crystal  symmetry  case  method  result
Cu3Au-type InNi3  -  -2.4% [001] uniaxial strain  WC  net spin moment 0.2 μB/atom
AgInSn  Ima2  -  HISS  calculated band gap 0.0 eV